Computed values

KLi3O2 (I4/mmm, no. 139)
functional: GGA-PBE
density: 2.11 g/cm³
energy above competing phases: 141 meV/atom
cohesive energy: 3.48 eV/atom

BaPt2 (Fd-3m, no. 227)
functional: PBEsol with the coupling to phonons
Sommerfeld coefficient γ: 4.80 mJ/(mol K²)

tetragonal perovskite KCrF3
functional: r2SCAN+rVV10
mean electron mass: 2.77 electron masses

Hf3HgB4 (Pmmm, no. 47)
functional: r²SCAN
net moment: 0.0 μB per atom

PbNbSe2 (P-6m2, no. 187)
functional: isotropic Eliashberg theory in PBEsol
superconducting temperature by isotropic Eliashberg theory: 1.7 K

NbWO5(ClO2) (P-1, no. 2)
functional: r2SCAN+rVV10
calculated least direct gap: 2.17 eV

TaNb2N5 (Cmc21, no. 36)
functional: r²SCAN
energy of formation: -1.1 eV per atom

NaAs4O6Br (P6/mmm)
functional: r2SCAN+rVV10
remark: without LO-TO splitting
top optical phonon: 818 cm⁻¹